* tetragonal KNbO3(001) thin film (space group P4mm) with silver (001) top and bottom electrodes shorted together, 16 cation planes thick, ending in NbO2 below and KO above, fcc Ag strained to fit the film, abrupt single-domain model, polarized toward the top interface: r²SCAN+rVV10 (remark: not checked against measurements) out-of-plane strain at the film center relative to bulk with the same in-plane lattice parameters 1.0 %, average out-of-plane polar off-centering of cations relative to anions in the bulk 0.14 Å